Calculated properties

compound	space group	case	method	remark	electron effective mass m* [mₑ]
Ca9TeSe2C9	P-62m	-	rSCAN	doubtful	1.24
MgZnHg2SeTe3	Pmm2	-	HSEsol	-	0.08
KNa2YBr5Cl	P1	-	SCAN	doubtful	4.01
Ta2Cr2O11	R-3m	-	r2SCAN+rVV10	doubtful	1.25
TlInCl6	C2, #5	-	rev-vdW-DF2	-	0.66
KMnCl3	P4/mbm, #127	-	r2SCAN	not the ground state; doubtful	1.32
Ga4BAs3Sb2	R3m, #160	-	HISS	-	0.10
BSe	R3m, #160	two-dimensional crystal, 4 monolayers	r2SCAN+D3(BJ)	-	0.31
Bi2S2Te	R-3m, #166	-	r2SCAN+rVV10	-	0.18
CdCl2	R-3m, #166	two-dimensional crystal, 1 monolayer	LDA	-	0.44
Hf2SnS5Se	Cm	-	r2SCAN+rVV10	-	0.57
RbSiH3	P2_1/m, #11	-	r2SCAN+D3(BJ)	-	0.72
TlAu3O6	C2/m, #12	-	r2SCAN+rVV10	-	1.54
ordered Hg0.25Zn0.75S0.75Te0.25	P3m1, #156	-	EV93	-	0.15
Sn2PtS2Se4	Cm	-	GLLB-SC	-	0.38
ordered In0.75Ga0.25Te0.25Se0.75	Pm, #6	-	HSE06+D3(BJ)	-	0.13
Zn3NiO4	Cmmm, #65	-	r2SCAN	not the ground state	0.24
ordered Ga0.2Al0.8P0.4As0.6	I-4m2, #119	-	PBEsol	doubtful	0.32
BaHfS3	R-3c	-	PBEsol	-	0.30
ordered Cs0.5Rb0.5ZnP	P-3m1, #164	-	r2SCAN	-	0.40
Cs2Ga2As2O	C2/m, #12	-	r2SCAN	-	0.30
ordered Al1.5Ga0.5Te5	Cm, #8	-	rev-vdW-DF2	-	0.24
MgZnPb4Sn2Se4S4	Pm	-	PBEsol	doubtful: the gap is so narrow that the bands may be inverted	0.24
Sc2AsPO6	R3m, #160	-	SOGGA11	-	2.55
YHSe2	P21/m	-	rVV10	-	1.02
AgNCS	P2_1/m, #11	-	rev-vdW-DF2	-	0.58
ordered HfS0.5Se1.5	P2/m, #10	two-dimensional crystal, 1 monolayer	r2SCAN	-	0.36
Li2CdSiTe2Se2	C2	-	r2SCAN	-	0.20
Sr5SnSe6	C2/m, #12	-	PBEsol	doubtful	0.40
RaSnF6	R-3, #148	-	HISS+SOC	-	0.56
ordered InP0.5Sb0.5	I-42d, #122	-	r2SCAN+D3(BJ)	-	0.04
MgSn2O3	Pmmn, #59	-	r2SCAN+D3(BJ)	-	0.38